Simulation summary

| Crystal | Space group | Case | Theory | Remark | Result |
|---|---|---|---|---|---|
| Co2AgAl4(11-20) surface | R-3m | 4.2-Å-thick slab | MS0 | - | density of states N(E) averaged over approximately EF ± 0.2 eV 0.563 states/eV per atom; near-EF spin polarization 14.08 %; maximum atom-resolved spin moment 1.585 Bohr magnetons |
| In2Ga2AlN5 | Cm | neutral N interstitial, 30-atom cell | HSE | - | theoretical gap between the highest occupied and lowest unoccupied levels 0.597 eV; cell spin magnetic moment 1 Bohr magnetons; maximum atom-resolved spin moment 0.272 Bohr magnetons |
| CuNiZn2Ge | P2/m | - | HSE | - | density of states N(E) averaged over approximately EF ± 0.4 eV 0.213 states/eV per atom |
| CuAg3Zn2Si2S8 | C2 | - | AM05 | doubtful: it includes the strain energy of another functional's geometry | Cu2ZnSiS4–Ag2ZnSiS4 mixing energy (I-4 endmembers as reference) 3.911 meV/atom |